[HSE06 on r2SCAN geometries] amorphous InGaZnO4 of low density (5.24 g/cm³), O atom (bonded to 1 In, 2 Ga and 1 Zn; 3.64 Å from the defect) at an O vacancy (charge +2; the missing O was bonded to 2 In and 1 Zn; nearest metals In at 2.0 Å, In at 2.1 Å, Zn at 2.3 Å, Ga at 3.1 Å and Zn at 3.2 Å) (remark: such values missed their lab check; a learned potential made the glass; includes a lasting rearrangement of the glass): nuclear quadrupole coupling constant C_Q of ¹⁷O = 5.13 MHz
[RPBE//r2SCAN+rVV10] OH-terminated disordered RuO2 layer on Ru(0001) at 3.8 OH/nm², modelling native ruthenium oxide, reaction MoCl5 → MoCl4* + Cl*, slab cell with a surface area of 1.57 nm² (remark: r2SCAN+rVV10 missed its lab check on barriers; a lower path may exist; includes a change of the surface's moments; includes a rearrangement of the surface; its electronic state is in doubt; one patch of a glass that a learned potential made; other bonds change too): activation energy from the adsorbed state = 0.38 eV
[LAK on r2SCAN geometries] amorphous In-Ga-Zn oxide (In:Ga:Zn = 1:3:2), H atom (neighbours Zn at 1.85 Å (which has 4 O); nearest O at 2.33 and 2.50 Å) with the most spin in its sphere at interstitial H (charge 0; as H on metal; nearest metals Zn at 1.9 Å, Zn at 2.5 Å, Ga at 2.5 Å, Zn at 2.7 Å and Ga at 3.0 Å) (remark: a learned potential made the glass; the structure isn't a minimum in HSE06; this form is never the stable one in HSE06): local s spin magnetization inside the PAW sphere = 0.285 electrons
[hybrid DFT (HSE06)] wurtzite ZnO [P63mc], interstitial Si, with the pure elements as reservoirs (remark: a lower state may be missing; not checked against measurements): defect formation energy with EF halfway between the VBM and CBM = -1.58 eV, stable charge state q at midgap EF = 4 e, E_form at the VBM (q = +4) = -6.67 eV